DFT results

With transition-state theory on optB88-vdW//r²SCAN+rVV10, we obtain for B2H6 adsorbed on amorphous SiO₂ surface bearing 4.1 OH groups per nm² (1.45 nm² surface unit cell) (remark: not checked against measurements; one patch of a glass that a learned potential made; the slab has a lower form) an Arrhenius Ea for molecular desorption at 250 °C of 0.41 eV, a log10 of the molecular desorption rate constant in s⁻¹ at 150 °C of 9.7, a log10 of the molecular desorption rate constant in s⁻¹ at 250 °C of 10.6, a log10 of the molecular desorption rate constant in s⁻¹ at 350 °C of 11.2 and a log10 of the molecular desorption rate constant in s⁻¹ at 450 °C of 11.7.